Calculated properties

Q: What does DFT-r2SCAN give for MgLaH5 in Cmcm?
A: The electron DOS effective mass is 0.86 m0, the effective density of states for electrons at T = 300 K is 2e+19 per cm³, the energy distance from the lowest conduction band to the next is 0.73 eV, the hole effective mass mp* is 0.63 m0, the mdh* is 1.0 m0 and the hole effective density of states (Nv) at 300 K is 2.5e+19 per cm³.

Task: estimate the DFT-r2SCAN result for Cs3KN2O6 in P-3m1.
Answer: electron DOS effective mass 9.4 m0, effective density of states for electrons at T = 300 K 7.2e+20 per cm³, energy distance to the next-lowest conduction band with the same spin orientation 0.00 eV, mdh* 23 m0, hole effective density of states (Nv) at 300 K 2.7e+21 per cm³ and separation of the two highest valence bands in the VBM spin channel 0.00 eV

Task: estimate the r²SCAN+U result for Ni2ZnTeO6 in Pnnm.
Answer: electron DOS effective mass 0.35 m0, effective density of states for electrons at T = 300 K 5.2e+18 per cm³, energy distance to the next-lowest conduction band with the same spin orientation 1.39 eV, hole effective mass mp* 7.5 m0, mdh* 14 m0 and hole effective density of states (Nv) at 300 K 1.3e+21 per cm³

Task: estimate the r²SCAN+U result for GaCoTlO4 in Imma.
Answer: electron DOS effective mass 0.20 m0, effective density of states for electrons at T = 300 K 2.3e+18 per cm³, energy distance to the next-lowest conduction band with the same spin orientation 2.41 eV, hole effective mass mp* 2.9 m0, mdh* 5.2 m0 and hole effective density of states (Nv) at 300 K 3e+20 per cm³

Q: What does DFT-r2SCAN give for RbGa(HPO3)2 in P63mc?
A: The electron DOS effective mass is 0.59 m0, the effective density of states for electrons at T = 300 K is 1.1e+19 per cm³, the energy distance from the lowest conduction band to the next is 0.18 eV, the hole effective mass mp* is 1.9 m0, the mdh* is 3.7 m0 and the hole effective density of states (Nv) at 300 K is 1.8e+20 per cm³.

Task: estimate the DFT-r2SCAN result for RbDy(CO3)2 in C2/c.
Answer: electron DOS effective mass 1.3 m0, effective density of states for electrons at T = 300 K 3.7e+19 per cm³, energy distance from the lowest conduction band to the next 0.21 eV, hole effective mass mp* 3.8 m0, mdh* 5.4 m0 and hole effective density of states (Nv) at 300 K 3.1e+20 per cm³

Q: What does r²SCAN+rVV10 give for Cs2MgTe2 in Ibam?
A: The electron DOS effective mass is 0.26 m0, the effective density of states for electrons at T = 300 K is 3.3e+18 per cm³, the energy distance from the lowest conduction band to the next is 0.63 eV, the hole effective mass mp* is 1.4 m0, the mdh* is 1.4 m0 and the hole effective density of states (Nv) at 300 K is 4.2e+19 per cm³.

Q: What does r²SCAN+rVV10 give for In2Mg2SeS4 in P-3m1?
A: The electron DOS effective mass is 0.21 m0, the effective density of states for electrons at T = 300 K is 2.3e+18 per cm³, the energy distance from the lowest conduction band to the next is 0.68 eV, the hole effective mass mp* is 1.6 m0, the mdh* is 3.3 m0 and the hole effective density of states (Nv) at 300 K is 1.5e+20 per cm³.